DFT results

- tetragonal α-cristobalite SiO2(101) with single silanols (4.9 per square nanometre) and 2.5 added HCl per square nanometre, one impact of a neutral 25 eV Ar atom, incident along the normal, aimed at a point 0.1 Å from the highest Si atom, on a line that passes 1.16 Å from H 0.5 Å above the top and 0.81 Å from O 0.1 Å below the top, slab at 0 K, depths below the host's highest atom, negative above it: r2SCAN molecular dynamics (remark: one trajectory, not a mean) projectile depth in the 34.6 fs snapshot -0.60 Å, projectile depth in the 44.6 fs snapshot -0.07 Å, projectile depth in the 97.8 fs snapshot 0.02 Å, projectile depth in the 158 fs snapshot -0.89 Å, projectile depth in the 242.2 fs snapshot -2.59 Å, projectile depth in the 305.1 fs snapshot -3.88 Å
- p(2×2)-reconstructed Si(100) (initially bare, buckled dimers) after an uptake of 13.5 F atoms nm⁻², one impact of a neutral 25 eV H atom, θ = 0° from the surface normal, impact parameter b = 0.72 Å (F, height 1.0 Å) and 1.81 Å (Si, depth 0.2 Å), T_slab = 0 K, depth = 0 at the topmost host atom, negative above: r2SCAN molecular dynamics (remark: the slab is thin for this impact; one trajectory, not a mean) projectile depth in the 0.1 fs snapshot -3.74 Å, projectile depth in the 1 fs snapshot -3.11 Å, projectile depth in the 2 fs snapshot -2.48 Å, projectile depth in the 2.9 fs snapshot -1.85 Å, projectile depth in the 3.8 fs snapshot -1.23 Å, projectile depth in the 4.8 fs snapshot -0.62 Å
- bare W(110), one impact of a neutral 75 eV Ar atom, incident along the normal, aimed at a point 0.1 Å from the highest W atom, on a line that passes 0.10 Å from W at the top and 1.48 Å from W 2.1 Å below the top, slab at 0 K, depths below the host's highest atom, negative above it: r2SCAN molecular dynamics (remark: one trajectory, not a mean) projectile depth in the 0.7 fs snapshot -4.27 Å, projectile depth in the 4.1 fs snapshot -3.62 Å, projectile depth in the 7.5 fs snapshot -2.97 Å, projectile depth in the 10.9 fs snapshot -2.32 Å, projectile depth in the 14.4 fs snapshot -1.67 Å, projectile depth in the 18.5 fs snapshot -1.17 Å
- hydroxylated monoclinic HfO2 (-111) with terminal and bridging OH densities of 2.3 and 2.3 nm⁻², after substitution of Cl for OH at 3.1 nm⁻², one impact of a neutral 50 eV Ar atom, normally incident, aim offset 0.1 Å from the highest Hf atom, line passing O (at the top) at 1.87 Å and Hf (1.0 Å below the top) at 0.10 Å, slab 0 K, depth origin at the host's highest atom, increasing downward, negative above: r2SCAN molecular dynamics (remark: the pseudopotentials make the closest collision's repulsion too high; one trajectory, not a mean) projectile depth in the 24.6 fs snapshot -0.34 Å, projectile depth in the 33.2 fs snapshot -0.89 Å, projectile depth in the 39.6 fs snapshot -1.51 Å, projectile depth in the 45.9 fs snapshot -2.12 Å, projectile depth in the 52.3 fs snapshot -2.74 Å
- β-Si3N4(0001) with a density of 6.0 nm⁻² F and 6.0 nm⁻² NH, one impact of a neutral 25 eV Ar atom, incident along the surface normal, aim point 0.1 Å from the topmost Si, trajectory 0.93 Å from F (1.1 Å above the top) and 0.10 Å from Si (0.1 Å below the top), T = 0 K, depth measured down from the topmost host atom (negative above): r2SCAN molecular dynamics (remark: one trajectory, not a mean) projectile depth in the 42.8 fs snapshot -1.23 Å, projectile depth in the 66.8 fs snapshot -1.62 Å, projectile depth in the 84.8 fs snapshot -2.20 Å, projectile depth in the 101.3 fs snapshot -2.79 Å, projectile depth in the 117.8 fs snapshot -3.39 Å, projectile depth in the 134.3 fs snapshot -3.99 Å
- bare TiN(100), one impact of a neutral 25 eV Ar atom, incident along the normal, aimed at a point 0.1 Å from the middle of the widest gap between the top atoms, on a line that passes 1.40 Å from N at the top and 1.58 Å from N at the top, slab at 0 K, depths below the host's highest atom, negative above it: r2SCAN molecular dynamics (remark: one trajectory, not a mean) projectile depth in the 1.2 fs snapshot -3.82 Å, projectile depth in the 7.1 fs snapshot -3.17 Å, projectile depth in the 13 fs snapshot -2.52 Å, projectile depth in the 19 fs snapshot -1.87 Å, projectile depth in the 25.5 fs snapshot -1.23 Å, projectile depth in the 32.4 fs snapshot -0.74 Å
- free monolayer of h-BN, one impact of a neutral 15 eV Ar atom, perpendicular impact aimed 0.71 Å off a top B and 0.73 Å off a top N, slab held at 0 K, depths counted downward from the highest host atom, negative above it: r2SCAN molecular dynamics (remark: one trajectory, not a mean) projectile depth in the 95.3 fs snapshot -1.93 Å, projectile depth in the 122.4 fs snapshot -2.58 Å